Simulation summary

Within r2SCAN+rVV10, the (11-1) surface of Cu2CdGeTe2Se2 (C2) (ending in CuSe over CuTe) is found to have a work function of 5.41 eV.

The (0001) surface of Zr9Mo4B (P63/mmc) (ending in Mo over 3 Zr) was studied in r2SCAN, where its work function equals 3.47 eV.

The (001) surface of Mn₂CoGa (Imm2) (Ga termination above Mn) was studied in r2SCAN, where its work function equals 4.49 eV.

Within r2SCAN, the (101) surface of Nb₄N₅ (I4/m) (N termination above Nb) is found to have a work function of 3.63 eV.

Within r2SCAN, the (100) surface of Sc3SnB (Pm-3m) (ending in Sc2B over ScSn) is found to have a work function of 3.81 eV.

Within r2SCAN, the (101̄0) surface of YMgGa (P6̄2m) (Mg termination above Ga) is found to have a work function of 3.86 eV.

Within r2SCAN, the (100) surface of Ba₂EuReO₆ (Fm3̄m) (O termination above 2 Ba) is found to have a work function of 1.87 eV.

The (100) surface of Pd₂₁Ge₈ (I4₁/a) (PdGe termination above 2 Pd) was studied in r2SCAN, where its work function equals 4.74 eV.

Within r2SCAN+rVV10, the (101) surface of CdIn2SnAs4 (I-42m) (ending in As over In, As and Sn) is found to have a work function of 5.00 eV.

Within r2SCAN, the (0001) surface of LaCo₄B (P6/mmm) (3 Co termination above LaB₂) is found to have a work function of 4.47 eV.

The (100) surface of TiRhIrZn (F-43m) (ending in half a plane of TiZn over RhIr) was studied in r2SCAN, where its work function equals 3.88 eV.

Within r2SCAN, the (101̄3) surface of Hf₂Ti₃N₄ (P3̄m1) (Ti termination above HfN₂, Ti and HfN₂) is found to have a work function of 2.89 eV.

The (001) surface of MnGaAl (P4₂/mmc) (GaAl termination above Mn) was studied in r2SCAN, where its work function equals 3.76 eV.

The (101̄1) surface of PrNi₅ (P6/mmm) (a half layer of Ni termination above PrNi₂) was studied in r2SCAN, where its work function equals 3.55 eV.

Within r2SCAN, the (10-11) surface of Mn3FeSi4 (R3) (ending in Fe over Si) is found to have a work function of 4.49 eV.

Within r2SCAN, the (100) surface of ZrFe₄Al₈ (I4/mmm) (ZrAl₄ termination above Al) is found to have a work function of 4.42 eV.

The (001) surface of ordered Sr₀.₀₅Ca₀.₉₅ (P4/mmm) (2 Ca termination above 2 Ca, 2 Ca, 2 Ca, 2 Ca, 2 Ca, 2 Ca, 2 Ca and SrCa) was studied in r2SCAN, where its work function equals 2.79 eV.

The (100) surface of C15 Laves phase CeIr₂ (Ce termination above 2 Ir) was studied in r2SCAN, where its work function equals 2.88 eV.

The (111) surface of B2 TmZn (Tm termination above Zn) was studied in r2SCAN, where its work function equals 2.59 eV.

The (0001) surface of Sc₂MgO (R3̄m) (Sc termination above O) was studied in r2SCAN, where its work function equals 4.34 eV.

The (001) surface of DyPd₂Si₂ (I4/mmm) (a half layer of Si termination above 2 Pd) was studied in r2SCAN, where its work function equals 4.74 eV.

The (001) surface of UFe₂Si₂ (I4/mmm) (a half layer of U termination above Si) was studied in r2SCAN, where its work function equals 3.20 eV.

Within r2SCAN, the (111) surface of antiperovskite Mn3RhN (Pm-3m) (ending in N over Mn3Rh) is found to have a work function of 5.22 eV.

Within r2SCAN, the (111) surface of YNiSb (F-43m) (ending in Sb over Ni) is found to have a work function of 5.08 eV.

Within r2SCAN, the (102) surface of Co₂Si₃ (P4̄c2) (Si termination above Si and Co₂Si) is found to have a work function of 4.84 eV.

Within r2SCAN, the (0001) surface of YbZnIn (P6₃/mmc) (a half layer of Yb termination above ZnIn) is found to have a work function of 2.58 eV.

The (10-10) surface of Mg5Rh2 (P63/mmc) (ending in 2 Mg over Mg) was studied in r2SCAN, where its work function equals 3.38 eV.

Within r2SCAN, the (011̄2) surface of MnCo₂Al₄ (R3̄m) (a half layer of Mn termination above Al) is found to have a work function of 4.15 eV.

The (0001) surface of TaNb₂B₆ (P6/mmm) (2 B termination above Ta) was studied in r2SCAN, where its work function equals 6.25 eV.

The (100) surface of TiV₇O₁₂ (P1) (O termination above 2 O and 4 V) was studied in r2SCAN, where its work function equals 4.22 eV.

The (103) surface of ScCu2Si2 (I4/mmm) (ending in Cu over Si) was studied in r2SCAN, where its work function equals 4.50 eV.

Within r2SCAN, the (102) surface of LaSiP₃ (P2₁/c) (La termination above P) is found to have a work function of 4.53 eV.